Simulation summary

Ga3InN4 (I4/mmm) / PBEsol / frequency of the lowest Γ-point optical mode (negative values denote imaginary frequencies) -56.83 cm-1
trigonal YAl3B2N6 (P3m1), lattice fixed to that of InAl3B2N6 / HSE06 / calculated VBM–CBM gap 3.5 eV
monoclinic CrSn9O20 (C2/m) / PBE+U / magnetic moment per atom 0.1 μ_B/atom
ZrTa3Nb4N8 (P3m1), at 12 GPa / WC / DOS within ~0.4 eV of EF 0.222 states/eV per atom
monoclinic ordered MgGe0.5Si0.5O3 (Cc), biaxial ε∥ = -1.2%, (010) plane / PBEsol / volume per atom 10 Å³/atom
monoclinic Pb2ZnO3 (C2/m) / r2SCAN (remark: doubtful) / directionally averaged hole effective mass (harmonic mean) 1.160 m₀
cubic ordered Al0.25Ga0.75P (P-43m), biaxial ε∥ = -1.5%, (001) plane / GFN1-xTB (tight binding) (remark: without LO-TO splitting) / highest phonon wavenumber at q = 0 (without LO–TO splitting) 375 cm-1
monoclinic Ga2AlInAsBi3 (Cm) / PET-OMat-S (machine-learned potential) / volume per atom 32 Å³/atom
4H-SiC (P6_3mc) / PBEsol / structural energy difference relative to the R3m form -0.01 meV/atom
CoNiGe2 (Pmc21) / LDA (remark: doubtful: it includes the strain energy of another functional's geometry) / ΔHf -0.4 eV per atom
CoAgAl (I4mm), -1.6% uniaxial strain along [001] / r2SCAN (remark: doubtful) / DOS within ~0.2 eV of EF 0.442 states/eV per atom
trigonal PbHg2SSe2 (P-3m1) / PET-OMAD-S (machine-learned potential) / bulk elastic modulus 64 GPa
rock-salt NaF (Fm-3m), biaxial ε∥ = -2%, (001) plane / r2SCAN / mean in-plane stress (negative in compression) -3.435 GPa
orthorhombic ZrVTi2Si4 (Cmmm) / PET-OMat-S (machine-learned potential) / bulk elastic modulus 128 GPa
monoclinic Na6BiSbO8 (P2) / PBE / CBM effective mass 0.42 m₀
SnReS4 (P2/m) / LDA / ΔHf -0.5 eV per atom
B1 LaP / PBE / bulk elastic modulus 73 GPa [measured: bulk modulus 67 GPa]
tetragonal HfNbO4 (I4_1/a) / LAK (remark: doubtful) / DOS within ~0.4 eV of EF 0.616 states/eV per atom
orthorhombic Na6CS (Pmmm) / PET-OMAD-S (machine-learned potential) / ΔHf 0.2 eV per atom
tetragonal GeCuPF (P4/mmm) / PBE / volume per atom 15 Å³/atom
V3MoO6 (R3) / PBEsol / volume per atom 10 Å³/atom
trigonal ordered Sc0.5In0.5N (P3m1) / HSE06 / calculated VBM–CBM gap 2.6 eV
Si7C (P-43m) / PBEsol / volume per atom 17 Å³/atom
trigonal Ga3SbB2N6 (P3m1), lattice fixed to that of Ga3AlB2N6 / rev-vdW-DF2 / DOS within ~0.4 eV of EF 0.264 states/eV per atom